Computed values

A surface O atom (bonded to H and Si, and to Sn of the adsorbate; donating an H bond to O; 0.1 Å below the adsorbate-free surface's top heavy atom) beside the adsorbed product of the step Sn-O-H* + Hf(NMe2)4 → Sn-O-Hf(NMe2)3* + HNMe2 (earlier: SnCl4 binds at O-H and loses Cl as HCl, then H2O replaces the grafted group's Cl with OH, releasing HCl (three times)) on silanol-terminated SiO2 (α-cristobalite, (101) face) with 4.9 single ≡Si–OH sites per nm² (adsorbed at an areal density of 0.61/nm²) was studied in HSE06 ΔSCF on r2SCAN+rVV10 geometries (remark: its lab check passed, but had no case like this; the product may have lower forms), where its core-level O 1s binding energy (from the vacuum level of the adsorbate-free surface, calibrated to one measured line) equals 539.41 eV and its core-level O 1s binding-energy shift (relative to the substrate's own line) equals 1.46 eV.

gaseous Zn(CF3)2 (name: bis(trifluoromethyl)zinc) was studied in ωB97X-D3(BJ), where its Hirshfeld charge on the Zn atom equals 0.58 e and its Hirshfeld charge on each trifluoromethyl ligand equals -0.29 e.

Within r2SCAN+rVV10//rev-vdW-DF2, dissociation of adsorbed CH2C(CH)N into CH2CCH* and N* on Al-terminated θ-CuAl2(001) (remark: not checked against measurements; the surface itself rearranges) is found to have a reaction energy (each species adsorbed separately) of -0.68 eV.

single Fe atom on free-standing graphene with a C monovacancy was studied in RPBE on r2SCAN+rVV10 geometries (remark: the same calculation in r2SCAN+rVV10 missed its lab check), where its binding energy (at its deepest site, against the free atom, positive if bound) equals 6.26 eV and its energy relative to an adatom on the pristine sheet (at its deepest site) equals -6.29 eV.

the vanadium–lanthanum neutral-atom pair in isolation (minimum-energy electronic state among those found) was studied in scalar-relativistic r2SCAN, where its highest occupied orbital energy (0.3 Å apart) equals -4.73 eV, its highest occupied orbital energy (0.35 Å apart) equals -5.53 eV, its highest occupied orbital energy (0.4 Å apart) equals -3.94 eV, its highest occupied orbital energy (0.45 Å apart) equals -4.99 eV, its highest occupied orbital energy (0.5 Å apart) equals -4.78 eV and its highest occupied orbital energy (0.6 Å apart) equals -4.41 eV.

Within r2SCAN+rVV10, wurtzite AlN with Gd on 33.3% of the cation sites ((0001) film at +3% biaxial strain, one quasi-random Al32Gd16N48 cell, lowest unconstrained path found for polarization reversal in 48 formula units) (remark: 4f levels left out) is found to have a volume per cation site (at the transition state) of 26.72 Å³, a c/a ratio (at the transition state) of 1.502 and a calculated band gap (at the transition state) of 2.64 eV.

Within HSE06-D3(BJ)//r2SCAN+rVV10, the reaction [C5H7O2]* + Mo(PhEt)2 → [C5H7O2]Mo(PhEt)* + PhEt (Mo(PhEt)2 = bis(ethylbenzene)molybdenum) at a full inhibitor layer of acetylacetone (enol) (bound by Hacac + OH* → C5H7O2* + H2O; 3.6 per nm²) on a-Al2O3 slab with 7.2 surface OH per nm² (slab cell with a surface area of 1.11 nm²) (remark: not checked against measurements; one patch of a glass that a learned potential made; the slab has a lower form) is found to have a reaction energy (from the separated reactants to the separated products) of 1.59 eV.

Within transition-state theory on rev-vdW-DF2//r2SCAN+rVV10, the reaction Hf(NMe2)4 → C8H23HfN4* + H* (by C-H scission; Hf(NMe2)4 = tetrakis(dimethylamido)hafnium) at a full inhibitor layer of acetylacetone (enol) (bound by Hacac → C5H7O2* + ½ H2; 2.7 per nm²), less one molecule per cell, on pristine Cu(111) (A = 1.48 nm², P = 10 Pa) (remark: not checked against measurements; the inhibitors move aside, over an unknown barrier; with estimated vibrations) is found to have a log10 of the rate constant of the reaction from the adsorbed state in s⁻¹ (250 °C) of 4.5.

Within r2SCAN+rVV10 with HSE06 band edges, interstitial P in h-BN in P63/mmc (remark: a lower state may be missing; an unsure finite-size correction; the host's gap may be too narrow) is found to have a transition level above valence band (+3/+2) of 0.30 eV, a transition level below conduction band (+3/+2) of 5.21 eV, a transition level above valence band (+2/+1) of 0.60 eV and a transition level below conduction band (+2/+1) of 4.91 eV.

Within r2SCAN-D4//rev-vdW-DF2, the sublimation 1/2 Ag2(thd)2(PEt3)2(s) → AgC17H34O2P(g) (molecular crystal, space group P-1, 2 formula units per primitive cell) (remark: the same calculation in rev-vdW-DF2 missed its lab check on differences between like compounds) is found to have a static sublimation energy (no vibrations) of 139.5 kJ/mol and a sublimation enthalpy at 298 K (estimated as the static energy minus 2RT) of 134.5 kJ/mol.

MeOH adsorbed on bare TiN(111), ending in Ti (molecularly adsorbed at 1.08 per nm²) was studied in vdW-DF2 (remark: the same calculation in r2SCAN+rVV10 missed its lab check; at best metastable, as a reacted form is lower in r2SCAN+rVV10), where its adsorption energy (negative if bound) equals -0.86 eV.

Within optB88-vdW//rev-vdW-DF2, atomic Al on the Al/Sc-terminated Al3Sc(111) surface (lateral cell area: 1.16 nm²) (remark: not checked against measurements) is found to have a mean formation energy per adsorbate (0.9 per nm², against Al(s)) of -0.02 eV, a mean formation energy per adsorbate (13.8 per nm², against Al(s)) of -0.09 eV and a mean formation energy per adsorbate (16.4 per nm², against Al(s)) of -0.04 eV.